Calculated properties

With r²SCAN+rVV10, we obtain for wurtzite-structure AlN containing 16.7 at.% magnesium and 16.7 at.% silicon relative to total cations ((0001) film at +1% biaxial strain, one quasi-random Al32Mg8Si8N48 cell) a volume per cation site of 21.24 Å³, a c/a ratio of 1.573, a mean wurtzite internal parameter u of 0.3848 and a σ_∥ (mean in-plane stress, tensile positive) of 4.2 GPa.
With r²SCAN+rVV10, we obtain for Ca-doped rocksalt ZnO with 25% of the cation sites substituted (stress-free, one quasi-random Zn36Ca12O48 cell) a volume per cation site of 21.17 Å³.
With r²SCAN+rVV10, we obtain for polar orthorhombic (Pca2_1) Hf0.5Zr0.5O2, Y on 3.12% of cation sites, Ga on 3.12% of cation sites, compensating O vacancies on 1.56% of O sites (stress-free, one quasi-random Hf15Zr15YGaO63 cell, uniform polarization reversal with oxygen crossing the cation planes, through Pbcm) a volume per cation at the transition state of 32.80 Å³ and a theoretical E_g (at the transition state) of 3.85 eV.
With r²SCAN+rVV10, we obtain for polar orthorhombic (Pca21) HfO2 ((101) film at -1% biaxial strain) a volume per cation site of 32.72 Å³, an average anion off-centring along the polar direction, relative to the fluorite sites of 0.293 Å and a σ_∥ (mean in-plane stress, tensile positive) of -4.2 GPa.
With r²SCAN+rVV10, we obtain for Al-doped monoclinic Hf0.5Zr0.5O2 (P21/c) with Al on 12.5% of cation sites and charge-compensating vacancies on 3.12% of O sites (clamped to the polar phase's (111) plane at -2% biaxial strain, in its own lowest orientation, one quasi-random Hf14Zr14Al4O62 cell) (remark: the monoclinic phase is strongly distorted) a volume per cation site of 33.68 Å³ and a σ_∥ (mean in-plane stress, tensile positive) of -2.9 GPa.
With r²SCAN+rVV10, we obtain for antipolar o-ZrO2 (Pbca) with Ce substituted at 6.25% of the cation sites (clamped to the polar phase's (111) plane at -2% biaxial strain, in its own lowest orientation, one quasi-random Zr30Ce2O64 cell) a volume per cation site of 33.41 Å³ and a σ_∥ (mean in-plane stress, tensile positive) of -7.6 GPa.
With r²SCAN+rVV10, we obtain for Al-doped monoclinic HfO2 (P21/c) with Al on 12.5% of cation sites and charge-compensating vacancies on 3.12% of O sites (clamped to the polar phase's (001) plane at 0% biaxial strain, in its own lowest orientation, one quasi-random Hf28Al4O62 cell) a volume per cation site of 33.33 Å³ and a σ_∥ (mean in-plane stress, tensile positive) of 2.3 GPa.
With r²SCAN+rVV10, we obtain for polar Pca2₁ HfO2 containing Ca on 3.12% of cation sites together with compensating O-site vacancies on 1.56% of O sites (clamped to the polar phase's (001) plane at -1% biaxial strain, in its own lowest orientation, one quasi-random Hf31CaO63 cell) a volume per cation site of 32.83 Å³ and a σ_∥ (mean in-plane stress, tensile positive) of -4.9 GPa.
With r²SCAN+rVV10, we obtain for ZB AlN containing 4.17% calcium and 4.17% zirconium (cation basis) (stress-free, one quasi-random Al44Ca2Zr2N48 cell) a volume per cation site of 21.68 Å³.
With r²SCAN+rVV10, we obtain for Pbcn-phase HfO2 with Lu substituting 6.25% of the cations, compensated by O vacancies at 1.56% of O sites (stress-free, one quasi-random Hf30Lu2O63 cell) a volume per cation site of 36.28 Å³.
Calculations on wurtzite-structure GaN containing 16.7 at.% calcium and 8.33 at.% tantalum relative to total cations (stress-free, one quasi-random Ga36Ca8Ta4N48 cell) with r²SCAN+rVV10 yield a volume per cation site of 24.90 Å³, a c/a ratio of 1.599 and a mean wurtzite internal parameter u of 0.3813.
Calculations on wurtzite-structure AlN containing 8.33 at.% magnesium and 8.33 at.% silicon relative to total cations (stress-free, one quasi-random Al40Mg4Si4N48 cell, lowest unconstrained path found for polarization reversal in 48 formula units) with r²SCAN+rVV10 yield a volume per cation at the transition state of 21.26 Å³, a saddle-point c/a ratio of 1.620 and a theoretical E_g (at the transition state) of 3.80 eV.